With r2SCAN, we obtain for Mg2ScTa3N6 in C2/m a mean Bader atomic volume of magnesium of 4.5 Å^3, a mean Bader atomic volume of scandium of 8.6 Å^3, a mean Bader atomic volume of tantalum of 10.6 Å^3 and a mean Bader atomic volume of nitrogen of 12.8 Å^3.

With r2SCAN, we obtain for Zr5Ti5Ge6 (zirconium titanium germanide) in Amm2 a mean Bader atomic volume of zirconium of 17.1 Å^3, a mean Bader atomic volume of titanium of 11.8 Å^3 and a mean Bader atomic volume of germanium of 23.4 Å^3.

Calculations on NiAuZn6 in P4/mmm with r2SCAN yield a mean Bader atomic volume of nickel of 13.2 Å^3, a mean Bader atomic volume of gold of 20.5 Å^3 and a mean Bader atomic volume of zinc of 12.7 Å^3.

With r2SCAN, we obtain for PdSe2S2 in P-1 a mean Bader atomic volume of palladium of 16.2 Å^3, a mean Bader atomic volume of selenium of 23.6 Å^3 and a mean Bader atomic volume of sulfur of 21.1 Å^3.

With r2SCAN+rVV10, we obtain for K3GaSb2 in Ibam a mean Bader atomic volume of potassium of 26.3 Å^3, a mean Bader atomic volume of gallium of 20.3 Å^3 and a mean Bader atomic volume of antimony of 60.5 Å^3.

With r2SCAN, we obtain for La3FeGa3Ge2 in P-62m a mean Bader atomic volume of lanthanum of 22.7 Å^3, a mean Bader atomic volume of iron of 17.1 Å^3, a mean Bader atomic volume of gallium of 20.9 Å^3 and a mean Bader atomic volume of germanium of 27.0 Å^3.

With r2SCAN+U, we obtain for RbTl2NpF8 in I-4m2 a mean Bader atomic volume of rubidium of 25.1 Å^3, a mean Bader atomic volume of thallium of 29.5 Å^3, a mean Bader atomic volume of neptunium of 14.3 Å^3 and a mean Bader atomic volume of fluorine of 15.1 Å^3.

Calculations on BaSrCl4 in R-3m with r2SCAN+rVV10 yield a mean Bader atomic volume of barium of 26.0 Å^3, a mean Bader atomic volume of strontium of 19.0 Å^3 and a mean Bader atomic volume of chlorine of 32.4 Å^3.

With r2SCAN+rVV10, we obtain for C9H16BF4FeN5O3 in Cc a mean Bader atomic volume of iron of 11.1 Å^3, a mean Bader atomic volume of boron of 1.0 Å^3, a mean Bader atomic volume of carbon of 9.3 Å^3, a mean Bader atomic volume of oxygen of 16.3 Å^3, a mean Bader atomic volume of nitrogen of 11.8 Å^3 and a mean Bader atomic volume of hydrogen of 6.2 Å^3.

Calculations on CuInHfSe3 (copper indium hafnium selenide) in P21/m with r2SCAN yield a mean Bader atomic volume of copper of 13.3 Å^3, a mean Bader atomic volume of indium of 28.9 Å^3, a mean Bader atomic volume of hafnium of 13.2 Å^3 and a mean Bader atomic volume of selenium of 30.1 Å^3.

With r2SCAN+U, we obtain for Ba3FeO5 in Pnma a mean Bader atomic volume of barium of 23.7 Å^3, a mean Bader atomic volume of iron of 8.4 Å^3 and a mean Bader atomic volume of oxygen of 15.7 Å^3.

Calculations on intermetallic BaAuZn2Sn in I4mm with r2SCAN yield a mean Bader atomic volume of barium of 26.7 Å^3, a mean Bader atomic volume of gold of 28.6 Å^3, a mean Bader atomic volume of zinc of 17.8 Å^3 and a mean Bader atomic volume of tin of 29.6 Å^3.

Calculations on YNi2Ge in P63/mmc with r2SCAN yield a mean Bader atomic volume of yttrium of 15.1 Å^3, a mean Bader atomic volume of nickel of 15.6 Å^3 and a mean Bader atomic volume of germanium of 18.5 Å^3.

Calculations on Sc2Ni12Si7 (scandium nickel silicide) in P-3 with r2SCAN yield a mean Bader atomic volume of scandium of 10.4 Å^3, a mean Bader atomic volume of nickel of 12.4 Å^3 and a mean Bader atomic volume of silicon of 12.4 Å^3.

With r2SCAN, we obtain for intermetallic ScNbAl4 in F-43m a mean Bader atomic volume of scandium of 11.6 Å^3, a mean Bader atomic volume of niobium of 21.0 Å^3 and a mean Bader atomic volume of aluminum of 16.9 Å^3.

With r2SCAN+rVV10, we obtain for HgSbAs in R3m a mean Bader atomic volume of mercury of 32.5 Å^3, a mean Bader atomic volume of antimony of 28.3 Å^3 and a mean Bader atomic volume of arsenic of 25.3 Å^3.